{"compound": "Na2CaBe2F8", "space_group": "R-3m", "method": "DFT-PBEsol", "remark": "doubtful", "hole mass (harmonic mean over directions) [m_e]": 3.768}
{"compound": "I2Br", "space_group": "C2, #5", "system": "+1% axial strain along [100] at fixed cross-section", "method": "rev-vdW-DF2", "hole mass (harmonic mean over directions) [m_e]": 0.806, "energy relative to the unstrained cell [meV/atom]": 0.039, "uniaxial stress, positive in tension [GPa]": 0.132}
{"compound": "Cd5Zn2S6Se", "space_group": "R3m", "method": "DFT-r2SCAN", "hole mass (harmonic mean over directions) [m_e]": 0.385}
{"compound": "C4H3N3", "space_group": "Pc", "method": "rVV10", "remark": "doubtful", "hole mass (harmonic mean over directions) [m_e]": 5.254}
{"compound": "Ag2CdSiS3Te", "space_group": "Cm", "method": "WC", "hole mass (harmonic mean over directions) [m_e]": 0.762}
{"compound": "HfSn4S7Se3", "space_group": "P3m1, #156", "method": "r2SCAN+rVV10", "hole mass (harmonic mean over directions) [m_e]": 0.388}
{"compound": "C2H8Cl2N4Te2Zn", "space_group": "P-1, #2", "method": "DFT-PBEsol", "remark": "doubtful", "hole mass (harmonic mean over directions) [m_e]": 2.705}
{"compound": "C7H5Cl2NO2", "space_group": "P-1, #2", "method": "DFT (LDA)", "remark": "doubtful", "hole mass (harmonic mean over directions) [m_e]": 4.011}